Computed values

SiGeS4 (space group #88) / HSE06+D3(BJ) / formation enthalpy: -0.66 eV per atom
CaSc2AlO (space group P4/mmm) / HSE / volume: 18.3 Å3/atom